formula; symmetry; functional; result
Bi6SbO12; R-3, #148; DFT (r2SCAN); "nearest neighbours (Sb–O) 2.00 Å; nearest neighbours (Bi–O) 2.19 Å"
LaTiS3; Pnma, #62; DFT (r2SCAN); energy of formation -2.06 eV/atom
C3H14FGe2InN2O7; P-1, #2; r2SCAN+rVV10 shifted to the HSE06 gap; "refractive index at long wavelengths 1.61; electronic permittivity 2.60; refractive index at 589 nm 1.63; birefringence at long wavelengths 0.025; birefringence at 589 nm 0.025; Abbe number 55"
Ti3AgN; Pm-3m, #221; DFT (r2SCAN); "electrons per atom (filled shells, Ti 3d) 2.8; band centre from the Fermi level (filled shells, Ti 3d) -2.03 eV; electrons per atom (filled shells, Ag 4d) 9.7; band centre from the Fermi level (filled shells, Ag 4d) -5.33 eV; electrons per atom (filled shells, N 2p) 4.2; band centre from the Fermi level (filled shells, N 2p) -5.49 eV"
Li6Nd(BO3)3; P21/c; r2SCAN shifted to the HSE06 gap; "refractive index at long wavelengths 1.62; electronic permittivity 2.63; refractive index at 589 nm 1.64; birefringence at long wavelengths 0.058; birefringence at 589 nm 0.060; Abbe number 63"
Mg2Ga7; P-31m, #162; DFT (r2SCAN); resistivity times mean free path along worst axis 15.1 ×10⁻¹⁶ Ω m²
LaB2C2; P4/mbm; DFT (r2SCAN); "unscreened plasma energy of free electrons 4.70 eV; least unscreened plasma energy over polarisations 3.60 eV; lowest plasmon 1.54 eV; width of clear window above plasmon 0.00 eV; sunlight absorbed by an opaque piece 57 %; daylight through a 10 nm film 61 %"
SrOsO5; Cc, #9; DFT (r2SCAN); mean electron mass 2.50 m_e
TlBr4; C2/m, #12; r2SCAN+rVV10; "electron mass within layers 2.1 m_e; electron density of states mass 2.3 m_e; effective density of conduction states at 300 K 9e+19 per cm³; distance to the next conduction band 0.08 eV; hole mass 3.1 m_e; hole mass within layers 3.6 m_e"
Ti4SnTe8; R-3m; r2SCAN+rVV10; states at the Fermi level 0.56 per eV per atom
NiRh2S4; Imma, #74; DFT (r2SCAN); mean interband ε2 from 800 to 2500 nm 32
ThNiIn; P-62m; DFT (r2SCAN); "plasma frequency 2.85 eV; rms Fermi velocity 3.56 ×10⁵ m/s; resistivity times mean free path 23.3 ×10⁻¹⁶ Ω m²; lowest plasma frequency 2.43 eV; highest plasma frequency 3.54 eV; resistivity times mean free path along best axis 14.7 ×10⁻¹⁶ Ω m²"